Computed values

crystal & case & functional & remark & result \\
\hline
α-cristobalite SiO₂(101) with 4.9 Q³ silanols/nm² & surface O atom (bonded to H and Si, and to Ru of the adsorbate; 0.1 Å above the adsorbate-free surface's top heavy atom) beside the adsorbed product of the step O-Ru(C5H5)* + N2H4 → O-Ru(NHNH2)* + CpH (earlier: RuCp2 binds at O-H and loses Cp as CpH), θ = 0.61 nm⁻² & PBEsol ΔSCF on r²SCAN+rVV10 geometries & its lab check passed, but had no case like this; the product may have lower forms & O 1s XPS peak position on a binding-energy scale zeroed at the adsorbate-free surface's vacuum level and calibrated with one measured line 539.66 eV; oxygen 1s core-electron binding energy shift (ΔCEBE) from the same level in the substrate 1.72 eV \\
bare RuAl(110) & O atom (bonded to Al and 2 Ru of the surface) of reacted N2O (split into N2 (on Ru) and O (on Al and Ru)), coverage 1.00 per nm² & r²SCAN ΔSCF on r²SCAN+rVV10 geometries & its lab check passed, but had no case like this; other products may be lower & binding energy Eb of the oxygen 1s level with respect to the Fermi energy after calibration to one experimental line 529.84 eV \\
non-crystalline InGaZnO₄ carrying 6.9 OH per nm² of surface & O atom (in CH4AlO; bonded to H and Al; accepting an H bond from O) of the adsorbed product of the step O-AlMe2* + H2O → O-AlMe(OH)* + CH4 (earlier: AlMe3 monomer binds at O-H and loses Me as CH4), θ = 0.86 nm⁻² & PBEsol ΔSCF on r²SCAN+rVV10 geometries & its lab check passed, but had no case like this; one small patch, and a learned potential made the glass; the surface is metastable, as it has a lower form; the product may have lower forms & O 1s XPS peak position on a binding-energy scale zeroed at the adsorbate-free surface's vacuum level and calibrated with one measured line 535.63 eV; oxygen 1s core-electron binding energy shift (ΔCEBE) from the same level in the substrate 0.98 eV \\
pristine (-111) facet of m-HfO₂ & surface O atom (bonded to 4 Hf; 2.2 Å below the surface's top heavy atom; one of 6 alike) & PBEsol ΔSCF on r²SCAN+rVV10 geometries & its lab check passed, but had no case like this & vacuum-referenced O 1s core-level binding energy calibrated against one experimental peak 535.54 eV; oxygen 1s core-electron binding energy shift (ΔCEBE) from the same level in the substrate -0.11 eV \\
hydroxylated alpha-phase Al₂O₃ (0001) with 15.3 × 10¹⁴ bridging OH groups per cm² & surface O atom (bonded to H and 2 Al, and to Mo of the adsorbate; donating 2 H bonds to O; level with the adsorbate-free surface's top heavy atom; one of 2 alike) beside the adsorbed product of the step O-H* + MoOCl4 → O-MoOCl3* + HCl, θ = 0.73 nm⁻² & r²SCAN ΔSCF on r²SCAN+rVV10 geometries & its lab check passed, but had no case like this; the product may have lower forms & O 1s XPS peak position on a binding-energy scale zeroed at the adsorbate-free surface's vacuum level and calibrated with one measured line 535.95 eV; oxygen 1s core-electron binding energy shift (ΔCEBE) from the same level in the substrate 1.71 eV; O 1s BE shift from the substrate line (initial-state part only) 1.47 eV; screening component of the substrate-referenced oxygen 1s binding-energy shift 0.24 eV \\
adsorbate-free Ir(111) & O atom (in OH; bonded to H, and to 2 Ir of the surface) of the adsorbed product of the step H2O → OH* + H* (H2O dissociates at a bond to H), θ = 0.98 nm⁻² & PBEsol ΔSCF on r²SCAN+rVV10 geometries & the product may have lower forms & binding energy Eb of the oxygen 1s level with respect to the Fermi energy after calibration to one experimental line 530.82 eV \\
p(2×1)-O/Mo(110) (0.5 ML, threefold hollow) & O atom (in C8H10O2Ru; bonded to C, and to 2 Mo of the surface) of reacted tricarbonyl(2,3-dimethylbutadiene)ruthenium (split into C8H10O2Ru (on Mo and O) and CO (on Mo)), θ = 0.89 nm⁻² & PBEsol ΔSCF on r²SCAN+rVV10 geometries & its lab check passed, but had no case like this; other products may be lower & binding energy Eb of the oxygen 1s level with respect to the Fermi energy after calibration to one experimental line 531.82 eV \\
OH/H-terminated Si(100)-(2×1) (one of each per dimer, all OH on the same side of the dimer row) & O atom (in a molecule with no bond to the surface; bonded to H and C; accepting an H bond from O, donating an H bond to O) of intact adsorbed iPrOH, θ = 0.85 nm⁻² & PBEsol ΔSCF on r²SCAN+rVV10 geometries & - & O 1s XPS peak position on a binding-energy scale zeroed at the adsorbate-free surface's vacuum level and calibrated with one measured line 537.03 eV \\